Within rev-vdW-DF2, Al(C2H5)(dmap) adsorbed on Al/Cu-terminated θ-CuAl2(101) (dmap: 1-dimethylamino-2-propoxide) is found to have a r(C–O) within the adsorbate of 1.45 angstrom, a r(Al–N) within the adsorbate of 2.09 angstrom and a d_max(C-N) within the adsorbate of 1.49 angstrom.

MoCp(CO)2(NO) adsorbed on Mo(321) precovered with 10.8 H per nm² (simulation cell of 1.67 nm² in the surface plane) was studied in rev-vdW-DF2 (remark: an adsorbed state may be short-lived), where its r(C–O) within the adsorbate equals 1.40 angstrom, its r(Mo–N) within the adsorbate equals 2.09 angstrom and its r(N–O) within the adsorbate equals 1.44 angstrom.